NbIr2Rh [P4/mmm], Mo incorporated on the Nb sublattice, sublattice concentration 1/8 | r²SCAN | unit-cell edge length a: 3.893 Å | lattice parameter c: 3.867 Å | average nearest-neighbor distance at the 12-coordinate dopant site: 2.723 Å | relative variation of the volume per atom: -0.332 %
Li5AgO4 [C2/m] | HSE06 | unit-cell edge length a: 4.668 Å | b-axis length: 9.486 Å | lattice parameter c: 4.660 Å | volumetric mass density: 3.408 g cm⁻³ | mean nearest-neighbour distance: 1.951 Å | average distance from Ag to its 4 nearest neighbors: 1.989 Å
SrHfO3 [Cmcm], In incorporated on the Sr sublattice (4-fold site), sublattice concentration 1/8 | r²SCAN | unit-cell edge length a: 8.125 Å | b-axis length: 8.193 Å | lattice parameter c: 8.179 Å | average nearest-neighbor distance at the 4-coordinate dopant site: 2.435 Å | relative variation of the volume per atom: -0.507 %
Mg6GaAl [P4/mmm], Ge incorporated on the Al sublattice, sublattice concentration 1/4 | r²SCAN | unit-cell edge length a: 4.305 Å | lattice parameter c: 8.755 Å | average nearest-neighbor distance at the 12-coordinate dopant site: 3.061 Å | relative variation of the volume per atom: -0.614 %
LaPt2Ge [Cmcm] | r²SCAN | unit-cell edge length a: 4.173 Å | b-axis length: 18.79 Å | lattice parameter c: 4.228 Å | volumetric mass density: 12.06 g cm⁻³ | mean nearest-neighbour distance: 2.640 Å | minimum interatomic distance: 2.464 Å
Ba4As2ClI [P2/m], S incorporated on the Cl sublattice, sublattice concentration 1/4 | HSE06 | unit-cell edge length a: 8.371 Å | b-axis length: 4.726 Å | lattice parameter c: 8.436 Å | average nearest-neighbor distance at the 6-coordinate dopant site: 3.362 Å | relative variation of the volume per atom: -1.129 %
TaNb2Ge6 [C222] | r²SCAN | unit-cell edge length a: 4.975 Å | b-axis length: 8.620 Å | lattice parameter c: 6.764 Å
Ga4Al2AsSb5 [P3m1] | r²SCAN | unit-cell edge length a: 8.605 Å | lattice parameter c: 21.00 Å
Pb4S3Se [Cmmm], Sn incorporated on the Pb sublattice (next to 5 S and 1 Se), sublattice concentration 1/16 | r²SCAN | unit-cell edge length a: 8.510 Å | b-axis length: 12.04 Å | lattice parameter c: 4.255 Å | average nearest-neighbor distance at the 6-coordinate dopant site: 2.965 Å | relative variation of the volume per atom: -0.426 %
CsVMo2O8, slab cut parallel to the (10-10) plane, ca. 15 Å thick | GGA-PBEsol | unit-cell edge length a: 5.668 Å | b-axis length: 7.965 Å | mean nearest-neighbour distance: 1.849 Å | thickness between the outermost atoms: 12.76 Å
Ag2MnCl5 [P1] | GGA-PBEsol | unit-cell edge length a: 6.062 Å | b-axis length: 6.397 Å | lattice parameter c: 6.406 Å
BeHg3Te4 [P-43m], Ga incorporated on the Hg sublattice, sublattice concentration 1/12 | r²SCAN | unit-cell edge length a: 6.336 Å | average nearest-neighbor distance at the 4-coordinate dopant site: 2.690 Å | relative variation of the volume per atom: -0.119 %